DFT results

Crystal  Space group  Case  Functional  Remark  Minimum Sr–N interatomic distance in charge state +4 [Å]  Magnitude of the Sr displacement from its lattice site for defect charge +4 [Å]  Minimum Sr–N interatomic distance in charge state +2 [Å]  Magnitude of the Sr displacement from its lattice site for defect charge +2 [Å]  Minimum Sr–N interatomic distance in charge state 0 [Å]  Magnitude of the Sr displacement from its lattice site for defect charge 0 [Å]
Si2CN4  Aea2, No. 41  strontium-for-silicon substitution  HSE06 hybrid DFT  this charge state isn't settled  2.52  3.10  2.43  2.48  2.40  1.47